{"formula": "Cu₂Y₃", "sg": "Cmmm, no. 65", "xc": "r2SCAN+SOC", "N(E) within ~0.2 eV of EF [states/eV per atom]": 0.864}